First-principles data

rev-vdW-DF2 gives TlI-type SnS a lattice constant a of 4.085 Å, a lattice constant b of 11.51 Å, a lattice constant c of 4.100 Å, a density of 5.192 g/cm³ and a mean distance to the nearest neighbour of 2.604 Å. Measurements on SnS (Pnma) find a density of 5.08 g/cm³ (288 to 298 K).